Calculated properties

tetragonal perovskite PbTiO3, Ir(Ti) defect; r²SCAN; nearest-neighbor Ir-O distance (charge state -1): 2.02 angstrom; distance of the Ir atom from the lattice site, charge -1: 0.37 angstrom; nearest-neighbor Ir-O distance (charge state -3): 2.00 angstrom; distance of the Ir atom from the lattice site, charge -3: 0.27 angstrom
ordered Mg0.5Zn0.5O (No. 26), Ir(Zn) defect, atomically ordered alloy; DD-RSH-CAM; nearest-neighbor Ir-O distance (charge state +3): 1.82 angstrom; distance of the Ir atom from the lattice site, charge +3: 0.30 angstrom; nearest-neighbor Ir-O distance (charge state +2): 1.92 angstrom; distance of the Ir atom from the lattice site, charge +2: 0.32 angstrom; nearest-neighbor Ir-O distance (charge state +1): 2.05 angstrom; distance of the Ir atom from the lattice site, charge +1: 0.28 angstrom